DFT results

At the vdW-DF3-opt1 level, the (10-11) CaZn2Bi2 surface in P-3m1 (3.5 Å thick film) shows an EA of 3.88 eV.
According to PBEsol+D3(BJ), a sulfur atom occupying a bromine lattice site in lithium bromide in P4_2/mnm (1 in every 16 substituted) (remark: doubtful: it includes the strain energy of another functional's geometry) has a substitution energy of 3.03 eV.
According to r2SCAN, Bi2S2Se in Immm has a mh* (harmonic average over directions) of 0.256 m₀.
According to r2SCAN, a titanium atom occupying a tungsten lattice site in ordered W0.5Mo2.5Al in P-4m2 (1 in every 4 substituted) has an a of 4.947 Å, a unit-cell edge length c of 4.959 Å, a mean distance between the dopant and its 14 nearest neighbours of 2.878 Å and a change in cell volume per atom of 0.048 %.
According to r2SCAN, Hf8FeCoZn2 in I4/mmm has a net spin moment of 0.11 μB per atom.
According to HISS, a neutral Ni-on-Sc antisite (next to 12 Ni and 4 Sc) in Sc3Ni8In in R3m (36-atom cell) (remark: doubtful: the average over energy may be far from the value at the Fermi level itself, and can even change the other way) has a near-Fermi-level density of states (DOS, window half-width ≈ 0.4 eV) of 0.471 states/eV per atom.
At the PBEsol+DMFT level, a nickel atom occupying a germanium lattice site in MnCoGe in P6_3/mmc (1 in every 12 substituted) shows a maximum long-time d-shell magnetic moment in the paramagnetic phase of 2.803 μB and an instantaneous d-shell moment (maximum over sites) of 3.132 μB.
According to r2SCAN, Mg6CrMnO8 in P4/mmm has a near-Fermi-level density of states (DOS, window half-width ≈ 0.4 eV) of 0.092 states/eV per atom, a spin polarisation in the vicinity of the Fermi level of 19.06 % and a max. atomic spin moment ms of 4.317 μB.
At the PBEsol level, the (100) surface of BeAg2SnSe4 in I-4 (14.7 Å film) shows a surface energy per unit area of 0.66 J/m2.
According to PET-OMAD-S (machine-learned potential), Ta4Nb4Mo in I4/mmm has a G_VRH of 33.10 GPa, a Young's modulus (Voigt–Reuss–Hill average) of 93.18 GPa, a C11 of 227.6 GPa, a C12 of 137.7 GPa, a C13 of 137.5 GPa and a C33 of 231.5 GPa.
At the HSE06 level, Zn2Sn2PBi3 in C2 (remark: doubtful: it includes the strain energy of another functional's geometry) shows a formation energy per atom of -0.01 eV per atom.
At the r2SCAN+D3(BJ) level, a neutral tungsten monovacancy (next to 4 S and 2 Se) in WSSe in Pmma (supercell size: 24 atoms, reference: pure elements) shows a ΔEf of 5.89 eV.
At the r2SCAN level, a neutral zirconium monovacancy in ZrTa3C4 in I4/mmm (32 atoms/cell) shows an average nearest-neighbor outward relaxation at the defect site of -0.001 Å and a maximum atomic displacement in the host lattice of 0.111 Å.
According to HSE06, the (100) surface of MoB in I41/amd (7.8 Å film) has a work function of 4.31 eV.
At the r2SCAN level, the (010) Cd2HgSe2Te surface in Cm (8.8 Å thick film) shows a surface energy per unit area of 0.25 J/m2.
At the PBEsol level, the (101) ScZr4Co5 surface in P4/mmm (9.2 Å thick film) shows a near-Fermi-level density of states (DOS, window half-width ≈ 0.2 eV) of 0.824 states/eV per atom, a spin polarisation in the vicinity of the Fermi level of 4.10 % and a max. atomic spin moment ms of 0.770 μB.